Simulation summary

## MnPd$_{5}$ (space group P$\bar{6}$2m)
r2SCAN results
density: 10.86 g/cm³
energy above competing phases: 30 meV/atom
cohesive energy: 4.19 eV/atom
states at Fermi level: 0.76 per eV per atom

## rock salt zirconium monocarbide
r2SCAN+rVV10 results
density: 6.59 g/cm³
cohesive energy: 7.88 eV/atom
states at Fermi level: 0.129 per eV per atom
lab value: density = 6730 kg/m³, cohesive energy = 7.93 eV per atom (NaCl type)

## tantalum diselenide (TaSe$_{2}$) (space group P$\bar{6}$m2)
rev-vdW-DF2 results
density: 8.58 g/cm³
energy above competing phases: -56 meV/atom
states at Fermi level: 0.87 per eV per atom
lab value: density = 8.665 g/cm³ (4Ha)

## gallium monoxide (GaO) (space group Imm2)
r2SCAN results
density: 4.65 g/cm³
energy above competing phases: 37 meV/atom
cohesive energy: 4.57 eV/atom

## Pt3SnBi5 (space group P31m)
PBEsol results
density: 12.86 g/cm³
energy above competing phases: 40 meV/atom
states at Fermi level: 0.46 per eV per atom

## Ca$_{7}$N$_{2}$Tl$_{3}$ (space group Cmmm)
r2SCAN results
density: 5.21 g/cm³
energy above competing phases: 7 meV/atom
cohesive energy: 3.29 eV/atom
states at Fermi level: 0.42 per eV per atom

## Mg$_{4}$Zr (space group C2/m)
r2SCAN results
density: 2.80 g/cm³
energy above competing phases: 7 meV/atom
cohesive energy: 2.51 eV/atom
states at Fermi level: 0.41 per eV per atom

## CsS$_{3}$YZn (space group Cmcm)
r2SCAN+rVV10 results
density: 3.97 g/cm³
energy above competing phases: -16 meV/atom
cohesive energy: 4.47 eV/atom

## CsCaP (space group P4/nmm)
r2SCAN results
density: 3.24 g/cm³
energy above competing phases: -105 meV/atom
cohesive energy: 3.05 eV/atom

## HfO$_{56}$Y$_{16}$Zr$_{15}$ (space group R$\bar{3}$m)
r2SCAN results
density: 5.56 g/cm³
energy above competing phases: 53 meV/atom
cohesive energy: 7.37 eV/atom

## AgHgSe (space group C2/m)
r2SCAN results
density: 8.30 g/cm³
energy above competing phases: 17 meV/atom
cohesive energy: 2.11 eV/atom

## ordered CdSe$_{0.5}$S$_{0.5}$ (space group P$\bar{4}$m2)
r2SCAN results
density: 5.15 g/cm³
energy above competing phases: 7 meV/atom
cohesive energy: 2.69 eV/atom

## LuN$_{2}$Sc (space group R$\bar{3}$m)
r2SCAN results
density: 8.31 g/cm³
energy above competing phases: 25 meV/atom
cohesive energy: 6.56 eV/atom

## O$_{9}$Sc$_{2}$Ti$_{4}$ (space group P$\bar{3}$c1)
r2SCAN results
density: 4.34 g/cm³
energy above competing phases: 54 meV/atom
cohesive energy: 6.83 eV/atom
states at Fermi level: 0.26 per eV per atom

## Nb3S4 (space group P63/m)
r2SCAN results
density: 4.95 g/cm³
energy above competing phases: -21 meV/atom
cohesive energy: 5.73 eV/atom
states at Fermi level: 0.48 per eV per atom

## Ta$_{6}$V$_{7}$ (space group R$\bar{3}$m)
BEEF-vdW results
density: 11.65 g/cm³
energy above competing phases: 19 meV/atom
states at Fermi level: 1.22 per eV per atom